First-principles data

We ran HISS on Ru on C's site in C (space group Fd-3m) (net spin 0 μB at charge 0 and 1 μB at charge -1) (remark: from an extrapolated curve; such barriers missed their lab check, and real ones can be far lower) and found that its height of the crossing point above the initial-state minimum in the configuration coordinate diagram, electron capture at q = 0 is 0.13 eV.